DFT results

| Crystal | Space group | System | Functional | Remark | Result |
|---|---|---|---|---|---|
| Cl6 Mn1 Sn1 | P312 | - | DFT (PBEsol) | not the ground state; doubtful | hole conductivity effective mass (directional harmonic mean) 0.945 m₀ |
| C4 Pb7 Si1 | P3m1 | - | PET-MAD-S 1.6 (machine-learned potential) | without LO-TO splitting | highest phonon wavenumber at q = 0 (without LO–TO splitting) 1473 cm-1 |
| C5 Si3 Ta1 V1 | P3m1 | - | DFT (r2SCAN) | - | enthalpy of formation -0.2 eV atom⁻¹ |
| Ge4 Pd1 Ti7 | P3̄m1 | - | MACE-MPA-0 (machine-learned potential) | - | cell volume per atom 16 Å³ per atom |
| Br6 Mg1 Ti1 | R3̄ | - | DFT (r2SCAN) | without LO-TO splitting | highest phonon wavenumber at q = 0 (without LO–TO splitting) 265 cm-1 |
| O4 Sc1 W1 | Cmmm | - | PET-OMAD-S (machine-learned potential) | - | bulk modulus B_0 208 GPa |
| PbSnTe2 | P2/m | - | DFT-LDA | doubtful: it includes the strain energy of another functional's geometry | energy relative to the C2/m ordering 3.506 meV/atom |
| Ge1 O5 Sr3 | P4̄3m | - | AK13 | doubtful | hole conductivity effective mass (directional harmonic mean) 1.751 m₀ |
| Fe1 Ni2 Sb1 | Fm3̄m | - | LDA (VWN) | not the ground state | near-Fermi-level density of states (DOS, window half-width ≈ 0.2 eV) 1.260 states/eV per atom; average v_F 2.357 10⁵ m/s; degree of spin polarisation around E_F -63.44 %; largest single-site spin moment (m_max) 2.643 Bohr magnetons |
| Cu4 Ga1 Y1 | Cmmm | - | DFT (PBEsol) | - | near-Fermi-level density of states (DOS, window half-width ≈ 0.2 eV) 0.474 states/eV per atom; Hill-averaged shear modulus G_H 53.81 GPa; Young's modulus E in the Hill approximation 140.8 GPa; isotropic Poisson ratio (VRH) 0.308; longitudinal wave velocity of the polycrystalline aggregate 5.007 km/s; isotropic aggregate V_S 2.635 km/s |
| Fe6Co | R-3m | at 1.5 GPa | rVV10 | - | cell volume per atom 12 Å³ per atom |
| Cl1 S1 V1 | C2/m | - | DFT-LDA | doubtful: the average over energy may be far from the value at the Fermi level itself, and can even change the other way | near-Fermi-level density of states (DOS, window half-width ≈ 0.2 eV) 0.668 states/eV per atom |
| C8H5ClAs4 | P-1 | - | PET-OMat-S+D3(BJ) (machine-learned potential) | doubtful: it relaxed to a cell whose proportions differ from the given one's by over 8% | lowest optical phonon frequency at Γ (imaginary shown as negative) 31.59 cm-1 |
| Ge3 Si1 W1 Zr1 | C2 | - | DFT (PBEsol) | - | near-Fermi-level density of states (DOS, window half-width ≈ 0.2 eV) 0.391 states/eV per atom |
| Fe3 La1 O9 Sr2 | P3̄m1 | -1% biaxial strain in the (0001) plane | DFT (r2SCAN) | - | cell volume per atom 11 Å³ per atom |
| Pt4Se | P-421c | - | rMS-RPBEl | - | near-Fermi-level density of states (DOS, window half-width ≈ 0.4 eV) 0.599 states/eV per atom |